Compound  Case  Functional  Remark  Result
AlN  complex of a germanium atom occupying an aluminum lattice site and hydrogen at an interstitial site (Ge_Al–H_i), charge 0, atom: Al with 1 H at 1.80 Å and 4 N at 1.90 to 1.95 Å, 1.8 Å from the defect  r2SCAN  -  ground-state q_Bader(Al) 2.42 e; Δq_Bader(Al) relative to the pristine bulk 0.01 e
NH2 adsorption on Si(100)-2×1 with a single F on each atom of every dimer  coverage 0.85 per nm², reacted: its N on 2 Si, inserted into a surface bond, and in the surface 1 Si-Si bond opened  rev-vdW-DF2//r2SCAN+rVV10  not checked against measurements; electrons probably enter the slab's conduction band, so it's sensitive to the cell and method; other products may be lower  reaction energy for chemisorption from the gas, with reaction at the surface (negative = exothermic) -3.01 eV